Computed values

transition-state theory on r2SCAN+rVV10 gives tetrakis(dimethylamido)hafnium adsorbed on a full inhibitor layer of CF3COOH (bound by CF3COOH → C2O2F3* + ½ H2; 6.3 per nm²), less one molecule per cell, on bare (0001) face of ruthenium (1.57 nm² supercell, gas pressure 10 Pa) (remark: not checked against measurements; the adsorbed precursor is ionized, so this holds only at about one per cell; with estimated vibrations) a log10 of the equilibrium fractional coverage by the intact molecule, ignoring reactions (250 °C) of -7.6.